Calculated properties

crystal; symmetry; system; theory; computed bandgap [eV]
ordered Mg0.2Cd0.8Se0.4Te0.6; I-4m2, No. 119; +0.75% uniaxial strain along [110]; PBEsol; 0.7
GeBi2Sb2Te7; P-3m1; +1% biaxial strain in the (0001) plane, other dimensions held; rev-vdW-DF2; 0.2